DFT results

pristine (111) facet of Ni, ordered monolayer of the amine C12H27N (R-NH2 → RNH2*, R = dodecyl), 2-molecule cell, 5.5 molecules/nm²
functional: r2SCAN+rVV10 on rev-vdW-DF2 geometries
remark: not checked against measurements; uncertain by about 0.2 μB
coating-induced spin moment change of the ferromagnetic slab: -0.4 μB per molecule